Computed values

We ran PBE on NiAs-type manganese selenide in P6_3/mmc (under uniaxial strain of +1% in the [1-100] direction) and found that its largest on-site spin moment is 4.060 μ_B, its strain energy is 0.400 meV/atom and its axial stress under uniaxial loading (tensile positive) is 0.741 GPa.
We ran PBE on HfVO4 in P-4m2 (under 3 GPa) and found that its largest on-site spin moment is 1.045 μ_B.
We ran PBE+U on GdNi4P2 in P42/mnm and found that its largest on-site spin moment is 6.880 μ_B.
When InFeO2 in Fddd is calculated with r2SCAN, the largest on-site spin moment is 3.520 μ_B.
When Cd2VO4 in P4322 is calculated with r2SCAN, the largest on-site spin moment is 1.000 μ_B.
When Hf3V2Sn3 in P6_3/mcm is calculated with PBE, the largest on-site spin moment is 0.000 μ_B.
When an isolated sheet of VOCl (vanadium(III) oxychloride) (biaxial strain ε_∥ = +1%) is calculated with r2SCAN, the largest on-site spin moment is 1.879 μ_B, the strain energy is 1.673 meV/atom and the mean in-plane stress (σ_xx + σ_yy)/2 (negative in compression) is 1.523 N/m.
When rutile nickel fluoride in P4_2/mnm is calculated with PBEsol+U, the largest on-site spin moment is 1.750 μ_B. Measurements on it find an ordered moment of 2 μB (tetragonal, for Ni, 23 K).